Calculated properties

r²SCAN+rVV10 gives a surface Mo atom (bonded to O and 10 Mo, and to O and C of the adsorbate; 1.2 Å below the adsorbate-free surface's top heavy atom; one of 2 alike) beside intact adsorbed tricarbonyl(1,3-cyclohexadiene)ruthenium on p(2×1)-O/Mo(110) (0.5 ML, threefold hollow) (coverage 0.89 per nm²) (remark: at best metastable, as a reacted form is lower) a bond length Mo-O of 2.07 Å, a shortest bond length Mo-Mo of 2.63 Å, a longest bond length Mo-Mo of 3.25 Å, a bond length Mo-O (to the adsorbate) of 2.16 Å and a bond length Mo-C (to the adsorbate) of 2.25 Å.